Simulation summary

HSE06 run on Zr2TiGa2 in C2/m, Sc substituting for Ti, 1 in 7 finished: substitution energy = -0.01 eV
r²SCAN+D3(BJ)-ATM+SOC run on SnPt3Se8 in P-3m1, neutral Se vacancy (site 1 of 4), 36-atom cell, from the pure elements (remark: doubtful: it includes the strain energy of another functional's geometry) finished: defect formation enthalpy ΔHf = 2.07 eV
r2SCAN run on ilmenite-type lithium niobate, substitutional Zn impurity at the Nb site (Zn_Nb), with 25% zinc finished: total spin moment per cell = 3 μB, largest atomic spin magnetic moment = 0.883 μB
LAK run on Ag4SSe in P4mm, substitutional Hg impurity at the Ag site (Hg_Ag), 1 out of 16 finished: theoretical largest eigenvalue gap in the neighborhood of the Fermi level = 0.221 eV, theoretical electronic gap between occupied and empty levels = 0.221 eV
PET-OMAD-S (machine-learned potential) run on Tl2HgSnTe4 (100) surface in I-42m, 4.2 Å slab finished: E_surf = 0.21 J/m²
r2SCAN run on Au7Ag2In2 (110) surface in C2/m, 12.4 Å slab (remark: doubtful: the cells may differ in a second way, such as a distortion that only some of them made, so their differences needn't come from the stated change) finished: E_surf = 0.84 J/m²
PET-OMat-S (machine-learned potential) run on Au3Sn2 (100) surface in Fdd2, 8.6 Å slab finished: E_surf = 0.44 J/m²
MACE-MPA-0 (machine-learned potential) run on marcasite-type ruthenium dinitride, substitutional Cu impurity at the Ru site (Cu_Ru), 1 out of 8 finished: substitution energy = 0.25 eV